Calculated properties

According to r2SCAN, Tl4Sb4O13 (space group F-43m) has a volume per atom of 14.0 Å3/atom.
Experiment gives BiF5 (I4/m) a density of 5.4 g/cm³ (tetragonal). According to r2SCAN, BiF5 (bismuth pentafluoride) (space group I4/m, tetragonal) has a ρ_calc of 5.62 g/cm^3, a formation energy with respect to competing phases of -109 meV/atom and an energy of cohesion of 3.05 eV per atom.
According to r2SCAN, AcPtGe2 (space group Cmcm, orthorhombic) has a net spin moment of 0.00 μB per atom.
At the r2SCAN level, MgMn4GeAs2 (space group Aem2, orthorhombic) shows a volume per atom of 20.4 Å3/atom.
According to r2SCAN, Ba2PtH6 (space group Cmce, orthorhombic) has a net spin moment of 0.00 μB per atom.
At the HSE06 level, Sr7Ni2O12 (space group R32, rhombohedral) shows a ρ_calc of 5.08 g/cm^3.
According to r2SCAN, BaTiTe3 (space group Cmc2_1, orthorhombic) has a formation energy per atom of -1.28 eV per atom.
Experiment gives SO2 (phase not stated) a density of 1.928 g/cm³ (82 K). According to r2SCAN+rVV10, SO2 (sulphur dioxide) (space group Aea2, orthorhombic) has a ρ_calc of 2.09 g/cm^3, a formation energy with respect to competing phases of -32 meV/atom and an energy of cohesion of 3.99 eV per atom.
According to r2SCAN+U, Na2NiSn2O6 (space group C2/m, monoclinic) (remark: the magnetic order is undecided) has a site magnetic moment (max.) of 1.69 μB, a volume magnetization μ_0M of 0.17 T and an energetic preference for ferromagnetism over the lowest-lying alternative ordering of 0.0 meV per magnetic atom.
According to r2SCAN, Rb2PbTa2O7 (space group I4/mmm, tetragonal) has a shear modulus of 51.1 GPa and a Young's modulus of elasticity of 130 GPa.
According to r2SCAN+rVV10, AlOF (aluminium oxyfluoride) (space group Pmmn, orthorhombic) has a net spin moment of 0.00 μB per atom.
At the PBE level, EuTa2O6 (space group P-31m, trigonal) shows a ρ_calc of 7.79 g/cm^3, a formation energy with respect to competing phases of 14 meV/atom and an energy of cohesion of 7.08 eV per atom.